Compound & Space group & Theory & K$_{0}$ [GPa] \\
\hline
La$_{2}$CuScTe$_{5}$ & Cmc2$_{1}$, #36 & r²SCAN+rVV10 & 57 \\
Mn4SnSb3 & P-6m2 & r2SCAN & 55 \\
Sr$_{3}$Pt$_{4}$In$_{2}$ & C2/m, #12 & r2SCAN & 73 \\
LiMgPdSn-type TiFeCoAl & - & r2SCAN & 207 \\